- α-cristobalite SiO<sub>2</sub>(101) surface with 4.9 single silanol groups/nm², reaction O-Si(OEt)3* + NH2 → O-Si(OEt)2(OCHMe)* + NH3 (hydrogen abstraction by a radical; following O-H* + Si(OEt)4 → O-Si(OEt)3* + EtOH; the grafted Si is bonded to one O of the surface), simulation cell of area 1.63 nm²: r2SCAN+rVV10 ε<sub>HOMO</sub> of the product slab relative to the vacuum level after removal of any volatile product -4.22 eV, slab LUMO energy relative to vacuum after the reaction step (any gaseous product removed) -1.31 eV, change in outward dipole moment per cell from the pre-reaction to the post-reaction surface (any gaseous product removed) 0.00 e Å